First-principles data

GeMg2O6Ti (R3, No. 146) by PBE → CBM effective mass 1.40 m_e
Rb2KInF6 (Fm-3m) by r2SCAN → CBM effective mass 0.56 m_e
AsGaInP (P-4m2, No. 115), (001)-plane biaxial strain: -0.75% by LAK → CBM effective mass 0.08 m_e
SnWO5 (I4mm) by PBEsol → CBM effective mass 1.29 m_e